With HSE06, we obtain for a Zr atom (bonded to 7 O at 2.00 to 2.61 Å; 5.8 Å into the amorphous ZrO2 from the interface) in a stack of amorphous SiO₂ capped with amorphous ZrO₂ (remark: one small model of the interface) a q_Zr (IAO, ground state) of 1.63 e.